Q: What does HSE06 on r2SCAN geometries give for a Zn atom (bonded to 4 O; 3.39 Å from the defect) at an O vacancy holding one H (charge -1; as H on metal; the missing O was bonded to 2 In, 1 Ga and 1 Zn; nearest metals Ga at 1.7 Å, Zn at 2.6 Å, In at 2.6 Å, In at 3.0 Å and Zn at 3.4 Å) in amorphous InGaZnO4 with a low mass density of 4.75 g cm⁻³ (remark: such values missed their lab check; a learned potential made the glass; it may ionize in a larger cell; metals trap two of the electrons, and in HSE06 such forms are almost never as stable as charge +1; includes a lasting rearrangement of the glass)?
A: The quadrupole coupling C_Q of ⁶⁷Zn is -31.9 MHz.